First-principles data

c-In2O3, vanadium-for-indium substitution, spin-1 defect with charge 0, at the indium site surrounded by 6 oxygen atoms at an average of 2.19 Å, symmetry close to C2 by r²SCAN on HSE06 geometries -> N↑ − N↓ summed over all In atoms 0.04 electrons, N↑ − N↓ summed over all O atoms 0.09 electrons, N↑ − N↓ summed over all V atoms 1.87 electrons
fluorine atom adsorbed on the (10-11) surface of ruthenium, lowest-energy site at a coverage of 1.5 F/nm² by rev-vdW-DF2 -> signed vertical distance of F above the clean slab's top atoms 1.52 angstrom, nearest F–Ru separation 2.21 angstrom, Bader charge on F -0.63 e
reaction Cu(iPr-amd)* → Cu* + iPr-amd* on Al-terminated θ-CuAl2(001) precovered with 5.5 C2H5 per nm², 1.83 nm² cell, iPr-amd: N,N'-diisopropylacetamidinate by harmonic transition-state theory on optB88-vdW//rev-vdW-DF2 (remark: the same calculation in rev-vdW-DF2 missed its lab check on clean surfaces' barriers; the surface itself rearranges; the layer rearranges into a higher form than its reference, and a lower one may exist; may be too fast, as any rise to the separated fragments isn't counted) -> decadic logarithm of the reactive sticking coefficient at 300 °C in the absence of blocking by the layer 0.0
baddeleyite (O2Zr), gallium-for-zirconium substitution complexed with the oxygen vacancy, charge +2, spin 1/2, on the O site with 3 Zr at a mean 2.09 Å, about C1 symmetry, nucleus: Zr with 7 O at 2.04 to 2.30 Å, 4.47 Å from the atom with the most spin by PBEsol on HSE06 geometries (remark: the isotropic part is numerically unsure by about 3 MHz; the isotropic part lacks core polarization) -> isotropic ⁹¹Zr HFCC -0.80 MHz